First-principles data

Li2PbF6 in P-31m was studied in DFT-r2SCAN, where its cell volume per atom equals 11.2 Å3/atom.
trigonal HfO(OH)Cl in #156 was studied in DFT-r2SCAN, where its formation energy equals -2.42 eV/atom.
rhombohedral KCoO2 in #167 was studied in r2SCAN+U, where its calculated band-gap energy equals 2.06 eV.
trigonal NpPt15Al4 in #156 was studied in DFT-r2SCAN, where its ρ_calc equals 17.62 g/cm³, its E_compound − E_competing phases equals 89 meV atom⁻¹, its cohesive energy equals 5.88 eV/atom and its Fermi-level density of states equals 0.73 per eV per atom.
rhombohedral AlCrO3 in #148 was studied in r2SCAN+U, where its max. atomic moment equals 2.41 μ_B, its net magnetization equals 0.00 T and its energy by which FM order is favored over the best competing order equals -75.8 meV per magnetic atom.
orthorhombic KGd2CrS5 in #63 was studied in DFT-PBE, where its cell volume per atom equals 23.3 Å3/atom.
Within TASK, Ga2HfF6 in R-3 is found to have an excess of the minimum direct energy gap over E_g (DFT, TASK functional) of 1.38 eV.
Within DFT-PBE, tetragonal Nb5VSn2 in #115 is found to have a calculated band-gap energy of 0.00 eV.